According to vdW-DF-cx, FrHgLiSeTe (C222_1, #20) (remark: doubtful: it includes the strain energy of another functional's geometry) has a FrLiHgSe2–FrLiHgTe2 mixing energy (I-4m2 endmembers as reference) of 9.195 meV per atom.